Calculations on V₆B₃C (C2/m, No. 12) with DFT (r2SCAN) yield an average distance from C to its 6 nearest neighbors of 2.007 Å and an average distance from B to its 6 nearest neighbors of 2.179 Å. Calculations on Y₆Si₂CI₆ (C2/m, No. 12) with r²SCAN+D3(BJ) yield an average distance from C to its 6 nearest neighbors of 2.626 Å and an average distance from Si to its 6 nearest neighbors of 2.852 Å.